Calculated properties

AM05 run on V2AlN (P63/mmc), on the lattice of Ti2AlN finished: density of states within about 0.2 eV of the Fermi level = 0.853 states/eV per atom
DFT-r2SCAN run on rock-salt tantalum carbide, -3.6% biaxial strain in the (111) plane finished: density of states within about 0.2 eV of the Fermi level = 0.282 states/eV per atom, mean Fermi velocity = 10.36 10⁵ m/s, energy relative to the unstrained cell = 65.19 meV/atom, mean in-plane stress, positive in tension = -27.34 GPa
DFT (LDA) run on Rh6MnTa (P4/mmm) finished: density of states within about 0.2 eV of the Fermi level = 0.950 states/eV per atom, spin polarisation near the Fermi level = 35.09 %, largest spin moment on one atom = 2.843 μB
vdW-DF-C09 run on orthorhombic SnAg3, +1% biaxial strain in the (100) plane finished: density of states within about 0.2 eV of the Fermi level = 0.287 states/eV per atom
r2SCAN+SOC run on InPt2Y2 (P4/mbm) (remark: doubtful) finished: density of states within about 0.2 eV of the Fermi level = 0.512 states/eV per atom
DFT-PBEsol run on Pt5Au (Cmmm) finished: density of states within about 0.2 eV of the Fermi level = 1.398 states/eV per atom
HLE17 run on RhZn2Ga (P21/m) finished: density of states within about 0.2 eV of the Fermi level = 0.358 states/eV per atom
DFT-PBEsol run on Ti3Ge (Pm-3n) finished: density of states within about 0.2 eV of the Fermi level = 1.479 states/eV per atom, shear modulus (Hill average) = 59.23 GPa, Young's modulus (Hill average) = 155.1 GPa, elastic constant C11 = 235.7 GPa, elastic constant C12 = 85.34 GPa, elastic constant C44 = 50.47 GPa
BLYP run on Mg3NiMn2 (P4/mmm), on the lattice of Mn2NiAl3 finished: density of states within about 0.2 eV of the Fermi level = 0.572 states/eV per atom, spin polarisation near the Fermi level = -38.61 %, largest spin moment on one atom = 2.613 μB
DFT-HSE06 run on Rh3V (Pm-3m) finished: density of states within about 0.2 eV of the Fermi level = 0.367 states/eV per atom, mean Fermi velocity = 7.352 10⁵ m/s
WC run on MgCuPI (Pmm2) finished: density of states within about 0.2 eV of the Fermi level = 0.504 states/eV per atom, mean Fermi velocity = 3.217 10⁵ m/s
DFT-r2SCAN run on Mn4GeC2As (P-6m2) finished: density of states within about 0.2 eV of the Fermi level = 0.489 states/eV per atom, spin polarisation near the Fermi level = 1.00 %, largest spin moment on one atom = 2.355 μB
r2SCAN+rVV10 run on CuNiRh6 (C2/m) finished: density of states within about 0.2 eV of the Fermi level = 1.037 states/eV per atom, spin polarisation near the Fermi level = -18.71 %, largest spin moment on one atom = 0.928 μB
DFT-PBEsol run on ordered AlP0.8Sb0.2 (R3m), +0.75% uniaxial strain along [0001] finished: density of states within about 0.2 eV of the Fermi level = 0.065 states/eV per atom, energy relative to the unstrained cell = 0.474 meV/atom, uniaxial stress, positive in tension = 0.974 GPa
SG4 run on HgTiMg2 (P4/mmm) finished: density of states within about 0.2 eV of the Fermi level = 0.877 states/eV per atom, mean Fermi velocity = 3.272 10⁵ m/s, shear modulus (Hill average) = 35.78 GPa, Young's modulus (Hill average) = 92.42 GPa, elastic constant C11 = 97.28 GPa, elastic constant C12 = 77.91 GPa
DFT-PBEsol run on ordered Sn0.75Ge0.25 (I-42d) finished: density of states within about 0.2 eV of the Fermi level = 0.507 states/eV per atom